First-principles data

SmBiO2Br2 [P4mm], 1 + 1 superlattice by HSEsol → magnetization M 0.8 μB per atom